Mo(111)/cubic ZnS(111)A, fit 2 by r2SCAN+rVV10 (remark: this method failed a lab check: work of separation) → separation work 2.23 J/m²
InAs/Al0.6875Ga0.3125As0.125Sb0.875 heterojunction on InP(001) by HSE06+SOC → conduction band offset of Al0.6875Ga0.3125As0.125Sb0.875 with respect to InAs 1.11 eV, valence band offset of InAs with respect to Al0.6875Ga0.3125As0.125Sb0.875 -0.360 eV, computed Eg(InAs) 0.319 eV, computed Eg(Al0.6875Ga0.3125As0.125Sb0.875) 1.07 eV
Pm-3m Fe4N(100) on Pnma CaTiO3(010) by r2SCAN+rVV10 with HSE06 band edges (remark: this method failed a lab check: a barrier's change between two metals on one substrate) → n-type barrier height 0.590 eV, p-type barrier height 3.34 eV
CsCl(110)/ZnCr2O4(110) by r2SCAN+rVV10 → separation work 0.568 J/m², d_min (film–substrate) 2.39 Å, dipole-induced potential shift at the interface -1.37 eV
P-3m1 Ag2F(01-11) on C2/m SrBi2O4(100) by r2SCAN+rVV10 with HSE06 band edges (remark: this method failed a lab check: a barrier's change between two metals on one substrate) → n-type barrier height 1.87 eV, p-type barrier height 1.66 eV
amorphous SiO2/HfO2 interface modified by an oxide layer of 75 at.% Ba and 25 at.% Tl on a cation basis by r2SCAN (remark: a learned potential made the glass) → ΔVth -1.21 V, Δt (thickness added to the stack) 2.99 Å, ΔE per cation vs. crystalline oxide -1.21 eV
PdS2/MoSTe van der Waals heterostructure by r2SCAN+rVV10 → Eb 16.9 meV/Å^2, interlayer spacing 3.49 Å, interface dipole (ID) 0.0732 eV
Ti5C2N (#166), partner: MgO(001) by r2SCAN → r2SCAN-calculated adhesion work W_adh at the interface with MgO(001) 1.96 J/m², Wad/W_coh on MgO(001) (r2SCAN) 0.52, interface energy with MgO(001) (r2SCAN) 1.02 J/m²
Ca2Si(011)/Rb2Te(110) by r2SCAN+rVV10 with HSE06 band edges → valence band offset of Ca2Si with respect to Rb2Te 2.06 eV, conduction band offset of Ca2Si with respect to Rb2Te 0.217 eV
Sr3Pt on top of a-HfSiO4 by r2SCAN (remark: a learned potential made the glass) → metal work function after separation from the dielectric 2.56 eV
ScS(100)/Ta2C(0001) by r2SCAN+rVV10 → separation work 2.53 J/m², d_min (film–substrate) 2.58 Å, contact potential difference Φ(ScS) − Φ(Ta2C) -2.31 eV
monoclinic ZrO2(110)/WS2(0001) by r2SCAN+rVV10 → separation work 0.466 J/m², d_min (film–substrate) 2.84 Å, dipole-induced potential shift at the interface 0.217 eV